Computed values

Formula	Symmetry	Theory	Remark	Result
magnesium chromium carbide MgCr2C	P6_3/mmc	GGA-PBEsol	the magnetic order is undecided	largest atom-resolved magnetic moment 0.26 Bohr magnetons; saturation magnetization 0.15 T; magnitude of the spin polarisation of the Fermi-level density of states 5 %; magnetic energy difference ΔE = E_other − EFM (lowest-energy other order) 0.0 meV per magnetic atom
titanium ruthenium oxide TiRuO4	I4_1/a	r2SCAN+U	-	largest atom-resolved magnetic moment 0.99 Bohr magnetons; saturation magnetization 0.00 T; magnetic energy difference ΔE = E_other − EFM (lowest-energy other order) -152 meV per magnetic atom